Simulation summary

F interstitial at the coincidence interface between tetragonal WSi2(110) and Ta-terminated TaN(0001) (WC structure), one solute per 0.71 nm² of interface, lattice-matched at 4:9 surface cells with a 0.2° twist, mismatch strain of 3.1% and 2.3% taken up by TaN / PBEsol (remark: not checked against measurements; an idealized interface, with no sites tried inside the TaN) / segregation energy for the energetically preferred site, interstitial solute in bulk WSi2 as reference (negative = stable segregation): -4.19 eV
C interstitial at the coincidence-lattice interface between tetragonal WSi2(110) and Si-terminated 3C-SiC(111), most stable interstitial site, one solute atom per 0.71 nm², matched at 4:9 surface cells, rotated by 0.2°, SiC strained by -1.7% and -2.5% / r2SCAN (remark: not checked against measurements; an idealized interface, with no sites tried inside the SiC) / energy of the segregated solute minus that of the solute at an interstitial site in bulk WSi2: -4.72 eV
interstitial B at the (103)[010] symmetric tilt grain boundary in C11b WSi2, one solute atom per 1.00 nm² / PBEsol (remark: not checked against measurements) / segregation energy for the energetically preferred site, interstitial solute in bulk WSi2 as reference (negative = stable segregation): -1.79 eV